DFT results

Formula  Symmetry  Case  Theory  Remark  Result
CoP4O12  C2/c  -  r²SCAN+U  -  theoretical VBM–CBM gap 1.2 eV
MnPt$_{3}$Zn$_{2}$  P4/mmm, no. 123  -  DFT-r2SCAN  -  volume 14 Å^3/atom
Ba$_{3}$BiSn$_{8}$  P3m1, no. 156  119Sn Mössbauer spectrum  DFT-r2SCAN  -  average Mössbauer isomer shift (IS) referenced to CaSnO$_{3}$ or SnO$_{2}$ 2.51 mm/s
SnPO4  P21/c  -  r²SCAN shifted to the HSE06 gap  -  principal refractive index at 589 nm (axis inclined 26° to c) 1.79; index of refraction at 53° to the a-axis for a wavelength of 589 nm 1.81; refractive index at 589 nm for light polarized along b 1.83
Sr2CaTaO6  P21/c  -  DFT-r2SCAN  -  bulk modulus B 116 GPa
GeLiTb  P$\bar{6}$2m, no. 189  -  DFT-r2SCAN  metallic, and in good metals electrons carry most of the heat  bulk-to-shear modulus ratio 1.26; compressional wave velocity 4.53 km s⁻¹; transverse speed of sound 2.81 km s⁻¹; average speed of sound 3.10 km s⁻¹; Debye temp. 337 K; minimum lattice thermal conductivity 0.75 W m-1 K-1
Br$_{8}$InNaSn$_{2}$  P2/m, no. 10  -  r²SCAN+rVV10  -  average electron effective mass 1.50 m0
Pt$_{9}$SnY$_{2}$  P4/mmm, no. 123  -  DFT-r2SCAN  -  ΔH$_{f}$ -0.8 eV/atom
Y2Ir12Si7  P-3  -  DFT-r2SCAN  -  volume 15 Å^3/atom
AgAl$_{4}$Ca  Cmcm, no. 63  -  DFT-r2SCAN  -  ΔH$_{f}$ -0.2 eV/atom
GeNi$_{2}$Sc  P6$_{3}$/mmc, no. 194  -  DFT-r2SCAN  -  ρ × λ (worst axis) 22.9 ×10⁻¹⁶ Ω m²
P$_{2}$Pd$_{8}$Zn$_{3}$  Cmmm, no. 65  -  DFT-r2SCAN  -  spectral width of the hyperbolic regime 0.00 eV; average imaginary part of the interband relative permittivity (800–2500 nm) 40
K2Mg2SeS2  C2/m  -  r²SCAN + spin-orbit coupling  -  energy separation of the spin-split valence bands 0.00 meV; coefficient α of the SOC-induced valence-band spin splitting 0.00 eV Å; conduction-electron spin splitting 0.00 meV; spin-splitting parameter α of the conduction band 0.00 eV Å
Y6MnGa2  #189  -  DFT-r2SCAN  -  partial DOS of Y 4d states at E$_{F}$ per eV and Y atom 0.73; partial DOS of Mn 3d states at E$_{F}$ per eV and Mn atom 0.50; partial DOS of Ga 4s states at E$_{F}$ per eV and Ga atom 0.018; partial DOS of Ga 4p states at E$_{F}$ per eV and Ga atom 0.41
IrCuSn2  P-3m1  -  DFT-r2SCAN  -  N(E$_{F}$) 0.42 per eV per atom
Al$_{7}$La$_{3}$Pd$_{4}$  C2/m, no. 12  -  DFT-r2SCAN  -  ρ × λ (worst axis) 47.4 ×10⁻¹⁶ Ω m²
scheelite DyO$_{4}$V  -  -  DFT-r2SCAN  -  ΔH$_{f}$ -3.3 eV/atom
C14 LaOs$_{2}$  -  -  DFT-r2SCAN  -  optical absorption per unit volume of a small spherical particle in water between 400 and 700 nm 11 μm²/μm³; optical absorption per unit volume of a small spherical particle in water between 700 and 1350 nm 3.2 μm²/μm³
Br$_{6}$CeLa$_{2}$  C2/m, no. 12  -  r²SCAN+rVV10  -  effective mass of electrons along the crystallographic b axis 0.56 m0; electron effective mass at 26° from [101] 1.7 m0
Au8Sn2Bi  C2/m  -  DFT-r2SCAN  -  ΔH$_{f}$ 0.0 eV/atom
Au$_{2}$BaZn$_{3}$  C2/m, no. 12  -  DFT-r2SCAN  -  C46 -8.8 GPa
BrPSi  Pmn2$_{1}$, no. 31  -  r²SCAN+rVV10  -  hole eff. mass (a direction) 0.76 m0; effective mass of holes in the c direction 1.3 m0; m$_{h}$* (∥ b) 3.5 m0
Al$_{6}$Ga$_{12}$Zn  R$\bar{3}$, no. 148  -  DFT-r2SCAN  -  plasma energy ħω_p 6.81 eV; root-mean-square Fermi velocity 9.54 ×10⁵ m/s; bulk resistivity × electron mean free path 10.6 ×10⁻¹⁶ Ω m²; min. plasma freq. 6.14 eV; ω$_{p}$,max 7.12 eV; ρ$_{0λ}$ along the best axis 9.86 ×10⁻¹⁶ Ω m²
Bi$_{2}$MnSe$_{4}$  C2/m, no. 12  -  r²SCAN+rVV10  -  absolute value of the spin moment μ$_{S}$ at the Mn site (SOC included) 4.34 μB